Relaxed structures from a DFT study of a Si vacancy near the interface of nitrided SiO2 on the polar faces of 4H-SiC

They can include metastable forms and reference structures, such as a clean host or a free molecule. Learned potentials proposed many of the starting structures, and made any amorphous part.

A periodic cell (C83H3N13O62Si121), relaxed in r2SCAN:
282
Lattice="11.0972 0 0 -0.4268 11.089 0 -0.4669 -0.38 26.8402" pbc="T T T"
C 7.991 0.698 0.547
C 2.032 2.058 0.711
C 3.294 7.292 0.702
C 0.215 7.944 0.694
C 10.133 2.94 0.799
C 6.346 6.511 0.764
N 5.012 1.372 0.93
C 1.221 5.056 0.865
N 8.383 8.78 0.895
N 5.415 9.56 0.874
N 2.458 10.245 0.945
N 10.55 10.966 0.901
N 7.103 3.603 0.98
N 4.202 4.28 0.976
N 9.257 5.819 1.015
Si 9.735 1.131 1.31
Si 5.036 7.849 1.291
Si 2.001 8.547 1.343
Si 10.054 9.284 1.304
Si 7.113 10.002 1.261
Si 1.584 0.321 1.361
Si 6.688 1.897 1.359
Si 3.765 2.584 1.365
Si 0.768 3.33 1.428
Si 8.784 4.131 1.443
Si 5.85 4.771 1.444
Si 2.952 5.512 1.427
Si 8.057 7.071 1.413
Si 4.148 10.752 1.368
Si -0.151 6.245 1.473
C 9.693 1.125 3.218
C 6.721 1.848 3.249
C 5.005 7.764 3.207
C 2.002 8.49 3.239
C 10.137 9.231 3.219
C 7.141 10.02 3.192
C 1.588 0.371 3.253
C 3.722 2.583 3.262
C 0.754 3.328 3.296
C 8.842 4.081 3.31
C 5.866 4.819 3.31
C 2.892 5.557 3.296
C -0.108 6.28 3.325
C 7.992 7.049 3.288
C 4.153 10.725 3.255
Si 6.289 0.13 3.885
Si 3.297 0.861 3.895
Si 0.31 1.598 3.889
Si 8.419 2.344 3.897
Si 5.436 3.079 3.905
Si 2.462 3.82 3.916
Si 10.559 4.555 3.935
Si 7.567 5.32 3.932
Si 4.593 6.053 3.911
Si 1.602 6.778 3.916
Si 9.703 7.53 3.917
Si 6.712 8.288 3.868
Si 3.722 8.997 3.871
Si 0.733 9.731 3.882
Si 8.851 10.477 3.855
C 6.294 0.124 5.786
C 3.303 0.86 5.79
C 0.312 1.597 5.782
C 8.427 2.34 5.79
C 5.443 3.078 5.794
C 2.458 3.82 5.8
C 10.565 4.562 5.818
C 7.57 5.313 5.814
C 4.592 6.048 5.798
C 1.603 6.779 5.807
C 9.706 7.524 5.806
C 6.711 8.269 5.777
C 3.726 8.991 5.778
C 0.742 9.724 5.781
C 8.855 10.465 5.767
Si 1.593 0.359 6.401
Si 9.704 1.097 6.401
Si 6.723 1.847 6.418
Si 3.736 2.586 6.416
Si 0.75 3.322 6.419
Si 8.848 4.073 6.417
Si 5.863 4.808 6.426
Si 2.888 5.546 6.421
Si -0.108 6.298 6.434
Si 7.996 7.039 6.428
Si 5.01 7.769 6.42
Si 2.024 8.5 6.43
Si 10.139 9.241 6.43
Si 7.147 9.983 6.414
Si 4.158 10.716 6.413
C 1.595 0.349 8.278
C 9.704 1.089 8.283
C 6.725 1.849 8.307
C 3.739 2.584 8.296
C 0.751 3.318 8.305
C 8.846 4.078 8.29
C 5.859 4.801 8.315
C 2.89 5.538 8.299
C -0.105 6.306 8.322
C 8.004 7.033 8.323
C 5.014 7.758 8.309
C 2.035 8.498 8.328
C 10.152 9.238 8.335
C 7.152 9.975 8.311
C 4.162 10.714 8.307
Si -0.101 -0.122 8.944
Si 8 0.612 8.94
Si 5.014 1.357 8.932
Si 2.043 2.052 8.907
Si 10.107 2.822 8.879
Si 7.147 3.578 8.941
Si 1.18 5.074 8.913
Si 9.291 5.795 8.947
Si 6.294 6.525 8.942
Si 5.44 9.476 8.944
Si 2.448 10.227 8.948
Si 4.154 4.304 8.958
Si 3.309 7.253 8.955
Si 0.346 8.018 9.011
Si 8.443 8.757 8.963
C 10.092 2.816 10.73
C -0.106 -0.115 10.848
C 7.995 0.613 10.84
C 5.013 1.369 10.818
C 2.039 2.025 10.781
C 7.154 3.581 10.837
C 1.175 5.074 10.781
C 9.301 5.793 10.848
C 6.309 6.509 10.83
C 3.326 7.213 10.841
C 5.432 9.461 10.843
C 2.452 10.243 10.837
C 4.15 4.289 10.874
C 8.459 8.762 10.872
C 0.386 8.025 10.972
Si 0.736 3.301 11.182
Si 9.71 1.125 11.448
Si 6.708 1.859 11.447
Si 8.877 4.053 11.447
Si 8.01 7.027 11.445
Si 4.163 10.742 11.432
Si 1.579 0.325 11.529
Si 3.698 2.556 11.481
Si 5.87 4.793 11.482
Si 2.857 5.51 11.498
Si -0.094 6.269 11.518
Si 5.02 7.704 11.469
Si 10.179 9.274 11.529
Si 7.134 9.976 11.465
Si 2.188 8.52 11.598
C 0.717 3.263 12.911
C 6.667 1.86 13.319
C 7.989 7.048 13.305
C 4.143 10.718 13.302
C 9.696 1.153 13.35
C 3.628 2.514 13.4
C 8.884 4.029 13.367
C 5.88 4.791 13.399
C 2.817 5.453 13.449
C 4.963 7.672 13.381
C 7.096 9.982 13.356
C -0.166 6.21 13.464
C 10.198 9.374 13.475
C 1.478 0.164 13.613
Si 3.589 8.945 13.56
Si 8.377 2.346 13.931
Si 2.191 3.673 13.925
Si -0.398 4.334 13.93
Si 7.641 5.309 13.925
Si 6.231 0.137 13.954
Si 0.319 1.777 13.952
Si 5.384 3.078 14.001
Si 9.671 7.586 13.962
Si 6.664 8.239 13.975
Si 8.774 10.552 13.967
Si 3.271 0.751 14.056
Si 4.54 5.942 14.057
Si 1.511 6.641 14.107
C 0.347 9.912 14.187
O 3.108 8.984 15.118
C 0.699 3.264 15.236
O 7.897 5.421 15.549
H 6.652 8.227 15.456
O 8.363 2.187 15.572
N 0.467 9.564 15.606
O 8.531 10.735 15.605
N 6.275 0.393 15.707
O 3.616 0.889 15.669
O 4.546 5.679 15.705
N 9.38 7.782 15.656
N 5.331 3.079 15.766
N 1.541 6.877 15.841
Si 1.899 8.593 16.086
Si 7.892 0.757 16.207
Si 5.02 1.438 16.317
H 0.678 3.25 16.326
Si 8.926 6.311 16.418
Si 10.288 8.866 16.63
Si 4.999 4.49 16.739
O 10.326 5.491 16.682
Si 0.537 6.358 17.157
O -0.009 7.83 17.623
O 2.442 8.819 17.582
O 6.114 5.161 17.728
O 7.9 0.899 17.782
O 3.901 3.95 17.845
O 8.231 6.735 17.779
O 9.617 9.726 17.834
O 4.853 1.515 17.934
Si 6.872 6.335 18.537
O 1.101 5.752 18.567
O 6.007 7.693 18.668
O 0.298 0.631 18.755
Si 3.971 2.615 18.773
O 2.466 2.077 19.006
Si 2.431 8.979 19.188
Si 9.982 10.504 19.203
Si 7.616 0.432 19.291
O 6.056 10.356 19.321
O 2.12 10.536 19.471
Si 1.684 0.808 19.583
O 3.922 8.765 19.741
Si 5.52 8.855 19.684
O 9.023 -0.12 19.83
O 1.421 7.93 19.924
O 7.417 5.817 19.96
Si 0.663 6.476 19.991
O 7.37 1.788 20.13
O 10.123 6.278 20.11
O 4.622 2.825 20.229
O -0.394 9.821 20.526
Si 8.804 5.545 20.755
O 8.938 3.915 20.864
O 6.075 8.469 21.147
O 1.285 0.934 21.164
Si 7.916 2.738 21.338
O 1.2 5.8 21.364
Si 5.138 2.637 21.747
Si 0.163 10.688 21.81
O 6.552 3.418 21.913
O 7.522 10.429 22.122
O 5.456 1.096 22.163
O 8.575 6.147 22.226
O 8.643 1.831 22.473
Si 6.53 9.215 22.492
O 10.464 -0.022 22.771
O 3.996 3.132 22.761
O 1.254 9.951 22.761
Si 8.916 0.311 22.973
Si 1.296 5.837 22.976
O 5.272 9.833 23.289
O 7.298 8.169 23.409
Si 5.261 0.273 23.546
O 1.838 4.406 23.465
Si 7.718 6.626 23.489
O 2.351 6.96 23.452
O 6.393 5.713 23.675
O -0.096 6.144 23.73
O 3.692 0.283 23.843
Si 3.169 3.694 24.017
Si 2.023 10.394 24.127
O 8.56 0.002 24.54
O 4.597 7.344 24.707
O 6.107 0.9 24.799
O 4.17 4.718 24.772
Si 5.289 5.879 24.835
O 8.637 6.578 24.8
Si 2.999 7.564 24.795
O 2.582 9.103 24.901
O 1.492 0.154 25.105
O 2.614 2.581 25.054
Si 10.12 6.066 25.089
O -0.064 2.175 25.205
O 8.266 2.364 25.346
Si 7.581 0.87 25.512
O 9.959 4.482 25.45
Si 1.414 1.671 25.673
Si 9.724 2.921 25.82
O 2.524 6.746 26.122
O -0.286 7.145 26.123
O 6.125 5.858 26.212
H 0.792 4.684 26.614

A periodic cell (C83H3N13O62Si121, charge -4), relaxed in r2SCAN:
282
Lattice="11.0972 0 0 -0.4268 11.089 0 -0.4669 -0.38 26.8402" pbc="T T T"
C 7.989 0.709 0.536
C 2.027 2.068 0.712
C 3.286 7.294 0.69
C 0.207 7.954 0.679
C 10.129 2.948 0.794
C 6.337 6.523 0.752
N 5.007 1.387 0.913
C 1.217 5.065 0.859
N 8.375 8.794 0.879
N 5.406 9.573 0.858
N 2.451 10.258 0.935
N 10.546 10.977 0.89
N 7.094 3.617 0.962
N 4.194 4.293 0.964
N 9.251 5.831 0.993
Si 9.731 1.143 1.314
Si 5.026 7.861 1.287
Si 1.995 8.558 1.334
Si 10.047 9.296 1.301
Si 7.104 10.016 1.261
Si 1.578 0.332 1.369
Si 6.684 1.909 1.354
Si 3.76 2.597 1.368
Si 0.764 3.341 1.43
Si 8.777 4.143 1.436
Si 5.842 4.785 1.441
Si 2.945 5.523 1.432
Si 8.049 7.083 1.404
Si 4.142 10.767 1.368
Si -0.157 6.257 1.467
C 1.58 0.387 3.245
C 9.685 1.142 3.207
C 6.713 1.866 3.235
C 4.994 7.782 3.192
C 1.994 8.505 3.221
C 10.128 9.247 3.202
C 7.131 10.039 3.178
C 4.144 10.742 3.243
C 3.715 2.599 3.252
C 0.748 3.343 3.286
C 8.833 4.097 3.291
C 5.857 4.837 3.295
C 2.884 5.573 3.289
C -0.118 6.298 3.308
C 7.98 7.065 3.268
Si 6.278 0.15 3.885
Si 3.29 0.878 3.9
Si 0.303 1.613 3.893
Si 8.409 2.363 3.896
Si 5.43 3.099 3.906
Si 2.457 3.838 3.919
Si 10.548 4.573 3.928
Si 7.558 5.337 3.927
Si 4.586 6.072 3.912
Si 1.593 6.796 3.914
Si 9.691 7.548 3.911
Si 6.703 8.307 3.866
Si 3.712 9.016 3.873
Si 0.724 9.747 3.883
Si 8.84 10.496 3.854
C 8.841 10.491 5.746
C 6.279 0.15 5.772
C 3.295 0.883 5.78
C 0.305 1.618 5.769
C 8.416 2.362 5.776
C 5.438 3.105 5.78
C 2.453 3.844 5.786
C 10.552 4.582 5.791
C 7.561 5.335 5.794
C 4.586 6.075 5.785
C 1.592 6.802 5.79
C 9.692 7.548 5.783
C 6.701 8.294 5.759
C 3.716 9.014 5.766
C 0.732 9.746 5.765
Si 1.585 0.38 6.416
Si 9.695 1.121 6.407
Si 6.711 1.871 6.429
Si 3.733 2.611 6.423
Si 0.739 3.348 6.417
Si 8.838 4.096 6.419
Si 5.857 4.836 6.436
Si 2.881 5.573 6.425
Si -0.124 6.317 6.424
Si 7.984 7.06 6.43
Si 5.002 7.796 6.43
Si 2.012 8.524 6.441
Si 10.123 9.269 6.428
Si 7.132 10.011 6.417
Si 4.144 10.74 6.429
C 1.589 0.378 8.273
C 9.694 1.118 8.265
C 6.711 1.876 8.301
C 3.742 2.617 8.278
C 0.738 3.355 8.272
C 8.832 4.104 8.274
C 5.854 4.836 8.307
C 2.885 5.573 8.279
C -0.129 6.324 8.28
C 7.987 7.055 8.299
C 5.004 7.792 8.298
C 2.013 8.523 8.315
C 10.124 9.274 8.298
C 7.13 10.01 8.288
C 4.143 10.738 8.305
Si 7.993 0.64 8.95
Si 2.039 2.098 8.9
Si 10.1 2.851 8.879
Si 1.171 5.115 8.903
Si -0.11 -0.094 8.966
Si 4.999 1.376 8.957
Si 7.137 3.606 8.953
Si 4.147 4.34 8.967
Si 9.276 5.822 8.954
Si 6.281 6.564 8.967
Si 3.3 7.289 8.975
Si 0.299 8.039 8.985
Si 8.414 8.784 8.957
Si 5.425 9.508 8.968
Si 2.43 10.246 8.991
C 2.048 2.095 10.723
C 10.092 2.854 10.71
C 1.176 5.136 10.742
C -0.105 -0.079 10.834
C 7.993 0.647 10.826
C 4.995 1.376 10.832
C 7.146 3.611 10.832
C 9.281 5.818 10.837
C 6.289 6.562 10.848
C 3.298 7.28 10.838
C 8.412 8.792 10.808
C 5.418 9.5 10.849
C 4.156 4.342 10.856
C 0.283 8.035 10.857
C 2.422 10.241 10.868
Si 0.747 3.359 11.155
Si 9.725 1.151 11.456
Si 6.703 1.88 11.454
Si 3.698 2.61 11.482
Si 8.881 4.082 11.459
Si 5.872 4.84 11.497
Si 2.855 5.569 11.517
Si -0.107 6.31 11.523
Si 8.009 7.078 11.473
Si 4.984 7.767 11.527
Si 7.132 10.006 11.479
Si 4.124 10.73 11.492
Si 1.59 0.405 11.589
Si 1.981 8.508 11.569
Si 10.132 9.302 11.553
C 0.725 3.398 12.866
C 9.733 1.198 13.332
C 6.691 1.896 13.313
C 8.027 7.068 13.331
C 2.073 8.361 13.333
C 10.008 9.306 13.331
C 1.627 0.6 13.392
C 3.728 2.631 13.373
C 8.909 4.069 13.366
C 5.921 4.849 13.399
C -0.119 6.282 13.449
C 5.001 7.743 13.442
C 7.106 10.041 13.353
C 4.121 10.719 13.361
C 2.838 5.492 13.45
Si 6.238 0.156 13.933
Si 0.408 1.85 13.854
Si 8.425 2.367 13.921
Si 2.23 3.738 13.877
Si -0.351 4.427 13.907
Si 7.676 5.36 13.928
Si 8.876 10.539 13.939
Si 3.273 0.882 13.986
Si 5.429 3.145 13.973
Si 9.738 7.676 13.987
Si 6.726 8.284 13.976
Si 3.621 8.979 13.955
Si 4.556 5.989 14.052
Si 1.583 6.795 14.08
C 0.763 3.315 15.174
H 6.749 8.285 15.461
O 3.631 0.999 15.624
O 8.382 2.203 15.57
O 7.945 5.464 15.553
O 3.482 8.953 15.59
O 8.565 10.745 15.585
N 6.304 0.412 15.687
N 5.389 3.107 15.749
O 4.573 5.691 15.707
N 9.587 7.77 15.731
N 1.593 6.828 15.881
Si 7.933 0.746 16.162
Si 5.054 1.46 16.256
H 0.764 3.278 16.265
Si 9.033 6.309 16.417
Si 2.101 8.513 16.361
N 0.805 9.536 16.423
Si 5 4.485 16.711
O 10.363 5.358 16.674
Si -0.545 8.73 16.871
Si 0.611 6.2 17.156
O 7.931 0.852 17.763
O 3.89 3.907 17.813
O 6.089 5.131 17.754
O 8.252 6.677 17.774
O 4.93 1.506 17.895
O -0.089 7.478 17.908
O 2.774 8.199 17.855
O 9.583 9.488 18.002
Si 6.885 6.308 18.503
O 1.175 5.541 18.599
Si 3.97 2.55 18.694
O 5.991 7.654 18.693
O 0.28 0.521 18.806
O 2.505 1.902 18.9
Si 9.965 10.394 19.248
Si 7.634 0.388 19.255
Si 2.533 8.754 19.315
O 2.125 10.325 19.359
O 6.072 10.311 19.351
Si 1.743 0.623 19.481
Si 5.562 8.805 19.738
O 9.028 -0.123 19.868
Si 0.664 6.364 19.93
O 7.401 5.785 19.954
O 7.337 1.733 20.123
O 10.124 6.174 20.139
O 1.467 7.792 20.104
O 3.988 8.748 20.061
O 4.553 2.773 20.198
O -0.425 9.758 20.622
Si 8.783 5.5 20.736
O 8.892 3.867 20.877
O 1.457 0.801 21.104
O 6.276 8.413 21.145
Si 7.864 2.692 21.318
O 1.158 5.642 21.35
Si 5.079 2.593 21.698
Si 0.213 10.671 21.808
O 6.492 3.37 21.889
O 5.403 1.056 22.139
O 8.553 6.108 22.221
O 7.648 10.37 22.192
O 8.58 1.818 22.493
Si 6.624 9.175 22.5
O 3.95 3.096 22.735
O 10.556 0.125 22.765
O 1.244 9.91 22.817
Si 1.264 5.783 22.936
Si 8.987 0.333 22.991
O 5.326 9.801 23.233
O 2.32 6.914 23.424
Si 5.285 0.225 23.517
O 1.806 4.379 23.523
Si 7.717 6.578 23.489
O 7.309 8.128 23.485
O 6.384 5.671 23.668
O -0.112 6.13 23.715
O 3.732 0.202 23.894
Si 3.154 3.66 24.007
Si 2.03 10.351 24.16
O 8.652 0.026 24.571
O 4.568 7.304 24.652
O 6.158 0.859 24.752
O 4.175 4.672 24.753
Si 5.274 5.851 24.816
O 8.624 6.5 24.809
Si 2.969 7.506 24.769
O 2.555 9.041 24.927
O 2.624 2.537 25.046
O 1.511 0.129 25.136
Si 10.127 6.047 25.082
O -0.063 2.145 25.206
O 8.268 2.377 25.342
O 10 4.462 25.447
Si 7.612 0.866 25.506
Si 1.417 1.651 25.685
Si 9.734 2.91 25.823
O 2.529 6.69 26.109
O -0.294 7.151 26.101
O 6.1 5.868 26.195
H 0.799 4.692 26.609

A periodic cell (C83H3N13O62Si121, charge -3, net moment 1 μB), relaxed in r2SCAN:
282
Lattice="11.0972 0 0 -0.4268 11.089 0 -0.4669 -0.38 26.8402" pbc="T T T"
C 7.988 0.711 0.537
C 2.028 2.069 0.712
C 3.286 7.294 0.689
C 0.208 7.956 0.678
C 10.131 2.948 0.794
C 6.337 6.524 0.752
N 5.006 1.387 0.916
C 1.217 5.067 0.859
N 8.376 8.795 0.879
N 5.407 9.575 0.859
N 2.451 10.259 0.936
N 10.545 10.98 0.891
N 7.095 3.618 0.963
N 4.194 4.294 0.966
N 9.251 5.832 0.995
Si 9.73 1.143 1.312
Si 5.026 7.862 1.284
Si 1.995 8.559 1.331
Si 10.047 9.297 1.298
Si 7.105 10.016 1.258
Si 1.579 0.333 1.366
Si 6.683 1.912 1.351
Si 3.76 2.598 1.366
Si 0.765 3.342 1.428
Si 8.777 4.145 1.432
Si 5.842 4.786 1.439
Si 2.945 5.524 1.43
Si 8.049 7.084 1.402
Si 4.14 10.767 1.365
Si -0.158 6.259 1.465
C 1.58 0.388 3.245
C 9.685 1.144 3.207
C 6.712 1.867 3.234
C 4.994 7.783 3.192
C 1.994 8.507 3.221
C 10.127 9.249 3.202
C 7.131 10.04 3.178
C 4.144 10.744 3.243
C 3.715 2.601 3.253
C 0.747 3.344 3.286
C 8.832 4.098 3.291
C 5.857 4.838 3.296
C 2.884 5.574 3.289
C -0.118 6.298 3.308
C 7.981 7.066 3.269
Si 6.278 0.151 3.883
Si 3.289 0.879 3.898
Si 0.302 1.615 3.89
Si 8.409 2.363 3.895
Si 5.429 3.1 3.904
Si 2.456 3.839 3.918
Si 10.548 4.573 3.925
Si 7.558 5.338 3.926
Si 4.585 6.073 3.911
Si 1.592 6.797 3.913
Si 9.691 7.549 3.909
Si 6.702 8.308 3.864
Si 3.712 9.017 3.87
Si 0.724 9.748 3.879
Si 8.839 10.497 3.851
C 8.839 10.492 5.745
C 6.278 0.151 5.772
C 3.293 0.885 5.779
C 0.303 1.619 5.769
C 8.415 2.363 5.776
C 5.437 3.106 5.781
C 2.451 3.845 5.787
C 10.55 4.582 5.791
C 7.56 5.336 5.794
C 4.584 6.075 5.786
C 1.59 6.803 5.79
C 9.69 7.549 5.783
C 6.699 8.294 5.76
C 3.714 9.015 5.766
C 0.73 9.748 5.764
Si 1.584 0.382 6.411
Si 9.693 1.121 6.404
Si 6.71 1.872 6.426
Si 3.732 2.612 6.419
Si 0.737 3.348 6.414
Si 8.836 4.097 6.416
Si 5.856 4.837 6.433
Si 2.879 5.574 6.422
Si -0.127 6.317 6.419
Si 7.982 7.061 6.427
Si 4.999 7.797 6.426
Si 2.01 8.526 6.434
Si 10.12 9.271 6.423
Si 7.131 10.012 6.414
Si 4.144 10.741 6.424
C 1.588 0.381 8.271
C 9.694 1.118 8.265
C 6.71 1.877 8.301
C 3.741 2.619 8.278
C 0.737 3.356 8.272
C 8.83 4.104 8.274
C 5.853 4.837 8.307
C 2.883 5.576 8.282
C -0.131 6.324 8.278
C 7.985 7.056 8.3
C 5.001 7.793 8.301
C 2.01 8.526 8.313
C 10.121 9.275 8.295
C 7.129 10.011 8.288
C 4.142 10.741 8.304
Si 7.993 0.642 8.947
Si 2.038 2.1 8.896
Si 10.098 2.852 8.877
Si 1.168 5.114 8.899
Si 9.273 5.821 8.95
Si -0.111 -0.093 8.961
Si 4.998 1.379 8.954
Si 7.136 3.607 8.95
Si 4.147 4.341 8.962
Si 6.279 6.565 8.963
Si 3.295 7.293 8.966
Si 0.293 8.038 8.97
Si 8.412 8.785 8.951
Si 5.425 9.511 8.963
Si 2.43 10.252 8.977
C 2.049 2.096 10.722
C 10.091 2.852 10.711
C 1.173 5.134 10.742
C -0.102 -0.082 10.833
C 7.994 0.648 10.827
C 4.995 1.379 10.834
C 7.144 3.613 10.831
C 9.278 5.818 10.838
C 6.284 6.564 10.847
C 3.293 7.284 10.846
C 0.28 8.032 10.849
C 8.413 8.791 10.807
C 5.419 9.502 10.848
C 4.154 4.346 10.854
C 2.425 10.244 10.862
Si 0.745 3.355 11.154
Si 9.727 1.149 11.454
Si 6.705 1.883 11.453
Si 3.698 2.614 11.48
Si 8.878 4.08 11.457
Si 5.871 4.842 11.495
Si 2.849 5.564 11.508
Si -0.112 6.303 11.518
Si 8.005 7.078 11.469
Si 4.987 7.773 11.519
Si 1.975 8.515 11.503
Si 10.129 9.299 11.544
Si 7.136 10.008 11.476
Si 4.131 10.735 11.487
Si 1.593 0.41 11.581
C 0.728 3.389 12.867
C 9.742 1.19 13.333
C 6.696 1.899 13.313
C 8.014 7.066 13.327
C 2.102 8.333 13.312
C 10.035 9.288 13.33
C 1.645 0.583 13.389
C 3.729 2.645 13.374
C 8.907 4.064 13.366
C 5.917 4.853 13.399
C 2.833 5.512 13.442
C 4.983 7.748 13.438
C 7.118 10.038 13.351
C 4.134 10.73 13.362
C -0.13 6.272 13.452
Si 6.257 0.164 13.937
Si 0.416 1.837 13.857
Si 8.43 2.361 13.925
Si 2.225 3.74 13.88
Si -0.358 4.41 13.909
Si 7.673 5.355 13.931
Si 8.893 10.532 13.943
Si 3.284 0.897 13.988
Si 5.434 3.148 13.979
Si 9.723 7.665 13.988
Si 6.725 8.288 13.977
Si 3.659 9.014 13.979
Si 4.555 5.987 14.058
Si 1.551 6.754 14.118
C 0.764 3.309 15.177
H 6.733 8.285 15.461
O 3.644 1.002 15.621
O 8.393 2.195 15.571
O 7.941 5.461 15.552
O 3.462 8.963 15.594
O 8.575 10.738 15.585
N 6.314 0.411 15.687
O 4.562 5.687 15.707
N 9.571 7.768 15.725
N 5.397 3.111 15.75
N 1.591 6.819 15.891
Si 7.945 0.741 16.17
Si 5.066 1.464 16.262
H 0.766 3.274 16.267
Si 9.024 6.308 16.422
Si 2.093 8.509 16.385
N 0.794 9.523 16.368
Si 5.001 4.485 16.719
O 10.358 5.36 16.674
Si -0.557 8.734 16.86
Si 0.598 6.199 17.174
O 7.936 0.846 17.767
O 3.89 3.903 17.812
O 6.088 5.139 17.752
O 8.246 6.683 17.775
O 4.937 1.507 17.897
O -0.093 7.492 17.895
O 2.762 8.197 17.866
O 9.589 9.502 17.99
Si 6.882 6.313 18.513
O 1.168 5.545 18.607
Si 3.974 2.548 18.701
O 5.986 7.657 18.695
O 0.282 0.522 18.805
O 2.511 1.894 18.898
Si 7.634 0.386 19.262
Si 2.53 8.751 19.334
O 6.067 10.313 19.35
Si 9.967 10.396 19.25
O 2.116 10.319 19.352
Si 1.742 0.622 19.486
Si 5.562 8.807 19.745
O 9.026 -0.133 19.869
O 7.405 5.787 19.957
Si 0.669 6.349 19.957
O 7.341 1.733 20.124
O 10.129 6.171 20.145
O 1.465 7.782 20.112
O 3.986 8.747 20.066
O 4.555 2.775 20.2
O -0.421 9.756 20.618
Si 8.785 5.498 20.744
O 8.893 3.867 20.878
O 1.46 0.797 21.106
O 6.278 8.414 21.148
Si 7.866 2.693 21.322
O 1.167 5.625 21.364
Si 5.08 2.595 21.703
Si 0.214 10.666 21.81
O 6.494 3.371 21.89
O 5.403 1.058 22.142
O 8.556 6.109 22.226
O 7.646 10.372 22.194
O 8.582 1.819 22.496
Si 6.623 9.176 22.504
O 3.95 3.102 22.737
O 10.555 0.121 22.764
O 1.243 9.904 22.818
Si 8.988 0.332 22.992
Si 1.27 5.776 22.951
O 5.323 9.801 23.234
O 2.328 6.91 23.427
Si 5.282 0.224 23.518
O 1.806 4.375 23.544
Si 7.718 6.58 23.493
O 7.309 8.13 23.489
O 6.386 5.672 23.67
O -0.109 6.133 23.718
O 3.729 0.2 23.895
Si 3.16 3.657 24.016
Si 2.029 10.348 24.162
O 8.653 0.026 24.573
O 4.572 7.305 24.664
O 6.155 0.858 24.754
O 4.18 4.669 24.763
Si 5.278 5.85 24.819
O 8.625 6.504 24.814
Si 2.973 7.506 24.771
O 2.554 9.04 24.932
O 1.51 0.126 25.139
O 2.635 2.53 25.054
Si 10.127 6.049 25.083
O -0.059 2.148 25.207
O 8.267 2.378 25.344
Si 7.611 0.868 25.501
O 10 4.465 25.452
Si 1.42 1.65 25.682
Si 9.735 2.912 25.82
O 2.529 6.688 26.111
O -0.293 7.152 26.104
O 6.107 5.866 26.199
H 0.798 4.693 26.61
